Calculated properties

InLi$_{4}$Ge [#187] by DFT (PBEsol) -> V/N 16.9 A^3/atom